{"formula": "UCu2P2", "sg": "P-3m1", "case": "(11-20) surface, 7.7 Å film", "xc": "HSE06", "remark": "doubtful", "EA [eV]": 3.58}